Simulation summary

When the band of the rock of NH2 bonded to Si (4 modes per cell) at the reacting site before the step N-H* + SiMe3(NMe2) → N-SiMe2(NMe2)* + CH4 on (0001)-oriented β-Si3N4 with 6.0 NH2 and 6.0 NH surface species per nm² (simulation cell of 1.5 nm²) is calculated with rev-vdW-DF2 (remark: not checked against measurements), the IR intensity per cell with the field normal to the surface is 3.8 km/mol.
When the band of the antisymmetric deformation of CH3 bonded to N (4 modes per cell) at the reacting site after the step Ge-H* + SiMe3(NMe2) → Ge-NMe2* + SiHMe3 on H-terminated Ge(100)-(2×1) (one H per dimer atom) (simulation cell of 1.3 nm²) is calculated with rev-vdW-DF2 (remark: not checked against measurements; the product may have lower forms), the IR intensity per cell with the field normal to the surface is 4.7 km/mol.
When the band of the umbrella of SiH3 bonded to Ge (mixed with the umbrella of SiH3 bonded to Si; one mode per cell) at the reacting site after the step Si2H6(g) → SiH3* + SiH3* (at neighbouring atoms of two dimers in one row (bare Si and bare Ge)) on otherwise H-covered Si(001)-2×1 (2.4 nm² cell) is calculated with r2SCAN+rVV10 (remark: not checked against measurements; this method's intensities are noisy on Si and Ge, and weak ones by twofold or more; the product may have lower forms), the IR intensity per cell with the field normal to the surface is 17 km/mol.
We ran r2SCAN+rVV10 on the band of the bend of NH bonded to three Al (the lower in wavenumber of 2 such; one mode per cell) at the reacting site after the step N-H* + MoO2Cl2 → N-MoO2Cl* + HCl on AlN(10-10) slab with a single H adsorbed on every top-layer N and a single NH2 on every top-layer Al (simulation cell of 0.9 nm²) (remark: not checked against measurements; the product may have lower forms) and found that its IR intensity per cell with the field normal to the surface is 10 km/mol.
When the band of the Si-O stretch of OH bonded to Si (mixed with the bend of OH bonded to Si; motion of the slab's own bonds; 3 modes per cell) at the reacting site before the step Hf-O-H* + HfCl4 → Hf-O-HfCl3* + HCl (earlier: HfCl4 binds at O-H and loses Cl as HCl, then H2O replaces the grafted group's Cl with OH, releasing HCl (three times)) on α-cristobalite SiO2(101) surface with 4.9 single silanol groups per nm² (simulation cell of 1.6 nm²) is calculated with DFT (PBEsol) (remark: not checked against measurements), the IR intensity per cell with the field normal to the surface is 140 km/mol.
When the band of the skeletal bend at S bonded to C and two Hf (mixed with the skeletal bend at Hf bonded to six O and S; skeletal bend at CH2 bonded to C and S; one mode per cell) at the reacting site after the step OH* + EtSH → SEt* + H2O on hydroxylated (-111) surface of monoclinic HfO2 with 2.3 terminal OH/nm² and 2.3 bridging OH/nm² (simulation cell of 1.3 nm²) is calculated with r2SCAN+rVV10 (remark: not checked against measurements; the product may have lower forms), the IR intensity per cell with the field normal to the surface is 0.5 km/mol.
When the band of the O-H stretch of hydrogen-bonded OH bonded to two Al (the 3rd highest in wavenumber of 3 such; one mode per cell) at the reacting site after the step O-H* + MoF6 → O-MoF5* + HF on OH-terminated α-Al2O3(0001) with 15.3 bridging OH nm⁻² (simulation cell of 1.4 nm²) is calculated with DFT (PBEsol) (remark: not checked against measurements; the product may have lower forms), the IR intensity per cell with the field normal to the surface is 5.6 km/mol.
When the band of the Ta-O stretch of OH bonded to Ta (the higher in wavenumber of 2 such; 3 modes per cell) on OH-terminated amorphous Ta2O5 (4.7 OH nm⁻²) (simulation cell of 1.3 nm²) is calculated with DFT (PBEsol) (remark: not checked against measurements; one small patch, and a learned potential made the glass), the IR intensity per cell with the field normal to the surface is 150 km/mol.